Calculated properties

InGa2AlO6 (indium gallium aluminum oxide) [#15] by G0W0 from r²SCAN (with r²SCAN's spin-orbit coupling added) → calculated lowest direct G₀W₀ quasiparticle gap including SOC 4.66 eV, calculated minimum direct gap minus fundamental gap from G0W0 with spin-orbit coupling 0.05 eV
Nd2MnGaO6 (neodymium manganese gallium oxide) [#14] by DFT (r2SCAN) → enthalpy of formation -2.9 eV per atom
CaNb2O6 [Pm-3] by hybrid DFT (HSE06) → calculated bandgap energy 3.3 eV
ScTiB4 (scandium titanium boride) [#191], (11-24)-oriented surface by DFT (r2SCAN) → work function φ 3.9 eV
wurtzite InSb, vanadium substitutional on indium by the study of a defect (r²SCAN+rVV10, against HSE06's band edges) → E_form (mid-gap Fermi level, growth conditions favoring the defect) 1.30 eV
CuC3N7H2 [P21/c] by r²SCAN+rVV10 → elastic shear modulus 20 GPa, Young modulus 51 GPa
H3AsO3 [#146] by hybrid DFT (HSE06) → mean atomic volume 14 Å³/atom
CdAg2GeSe4 [#82] by hybrid DFT (HSE06) → calculated minimum direct band gap 1.17 eV, calculated band gap in the presence of spin-orbit coupling 1.09 eV, crystal density 5.56 g/cm³, decomposition energy (negative if stable) -13 meV atom⁻¹